DFT results

[r2SCAN] K2MnI3Cl3 (Fmm2): mean nearest-neighbor distance dNN(I) = 2.737 Å
[PBEsol] orthorhombic K2PtI3Br (Amm2): mean nearest-neighbor distance dNN(I) = 2.593 Å